Computed values

formula	space group	system	functional	remark	result	experimental value
Ru4GeSi3	No. 6	-	RPBE	-	density of states within about 0.2 eV of the Fermi energy 0.742 states/eV per atom	-
Ga2AsSb	No. 160	+4.5% [0001] uniaxial strain	RPBE	-	density of states within about 0.2 eV of the Fermi energy 0.043 states/eV per atom	-
MoWTi2C4	No. 12	-	PBE	-	density of states within about 0.2 eV of the Fermi energy 0.337 states/eV per atom	-
Ti2NiS2Se2	No. 8	-3% [100] uniaxial strain	PBE	-	density of states within about 0.2 eV of the Fermi energy 0.385 states/eV per atom	-
Mo3C	No. 63	at p = 6 GPa	PBEsol	-	density of states within about 0.2 eV of the Fermi energy 0.649 states/eV per atom	-
HgBa2CoO4	P4/mmm	+1.5% uniaxial strain along [100], other dimensions held	PBEsol	-	density of states within about 0.2 eV of the Fermi energy 0.357 states/eV per atom; spin polarisation in the vicinity of the Fermi level -54.48 %; maximum spin magnetic moment on a single atom 1.653 μ_B; strain-induced change in total energy 1.317 meV/atom; uniaxial stress (tension positive) 1.781 GPa	-
MoWN2	No. 156	(10-10) plane strained biaxially by +2%, remaining dimensions unchanged	revPBE	-	density of states within about 0.2 eV of the Fermi energy 0.737 states/eV per atom; strain-induced change in total energy 20.39 meV/atom; half-trace of the in-plane stress tensor (compression negative) 12.67 GPa	-
PtFe	No. 221	-	revTPSS	not the ground state	density of states within about 0.2 eV of the Fermi energy 1.208 states/eV per atom; average band velocity magnitude at EF 3.467 10⁵ m/s; spin polarisation in the vicinity of the Fermi level -77.69 %; maximum spin magnetic moment on a single atom 3.015 μ_B	PtFe (chemically ordered): ordered moment = 2.8 μB (for Fe, neutron diffraction)
IrSrBa2O6	No. 225	-	AM05	not the ground state	density of states within about 0.2 eV of the Fermi energy 0.315 states/eV per atom; spin polarisation in the vicinity of the Fermi level 29.03 %; maximum spin magnetic moment on a single atom 1.015 μ_B	-
CrHI	No. 194	-	PBE	-	density of states within about 0.2 eV of the Fermi energy 0.262 states/eV per atom; spin polarisation in the vicinity of the Fermi level 100 %; maximum spin magnetic moment on a single atom 3.414 μ_B	-
Cu	No. 139	-	PBE	-	density of states within about 0.2 eV of the Fermi energy 0.315 states/eV per atom; average band velocity magnitude at EF 10.76 10⁵ m/s	-
MoPbS4	Cmmm	-	r2SCAN	-	density of states within about 0.2 eV of the Fermi energy 0.428 states/eV per atom	-
Mo4Ti	No. 166	at p = 4 GPa	r2SCAN	-	density of states within about 0.2 eV of the Fermi energy 0.791 states/eV per atom	-
AlFe6PN2	No. 121	-	PBE	-	density of states within about 0.2 eV of the Fermi energy 0.648 states/eV per atom; spin polarisation in the vicinity of the Fermi level 12.38 %; maximum spin magnetic moment on a single atom 1.711 μ_B	-
NbTa2CN2	No. 156	-	optB88-vdW	-	density of states within about 0.2 eV of the Fermi energy 0.401 states/eV per atom	-
Ti2VZrSi4	No. 25	-	PW91	-	density of states within about 0.2 eV of the Fermi energy 0.577 states/eV per atom	-
Ir2Pt2GeSi3	Pm	-	PBEsol	-	density of states within about 0.2 eV of the Fermi energy 0.138 states/eV per atom	-
Pb2Zn3Ag3	No. 25	with the lattice vectors of Ag3Zn3Sn2	r2SCAN+SOC	-	density of states within about 0.2 eV of the Fermi energy 0.287 states/eV per atom	-
Ga2Ag2Au	No. 41	-	PBE	doubtful	density of states within about 0.2 eV of the Fermi energy 0.352 states/eV per atom	-
CrZrCSi	No. 160	with the lattice vectors of TiCrCSi	PBEsol	-	density of states within about 0.2 eV of the Fermi energy 0.770 states/eV per atom; average band velocity magnitude at EF 2.443 10⁵ m/s	-
epsilon-Ti2N	-	-	PBE	-	density of states within about 0.2 eV of the Fermi energy 0.492 states/eV per atom	-
VAsBr	-	sheet	PBE	-	density of states within about 0.2 eV of the Fermi energy 0.981 states/eV per atom; spin polarisation in the vicinity of the Fermi level 99.38 %; maximum spin magnetic moment on a single atom 1.007 μ_B	-
L12 SnPt3	No. 221	at p = 7.5 GPa	PBE	-	density of states within about 0.2 eV of the Fermi energy 0.291 states/eV per atom; average band velocity magnitude at EF 3.225 10⁵ m/s	-
BiAgEu	No. 194	+3% biaxial strain parallel to (0001)	PBE	doubtful	density of states within about 0.2 eV of the Fermi energy 0.202 states/eV per atom; spin polarisation in the vicinity of the Fermi level 36.31 %	-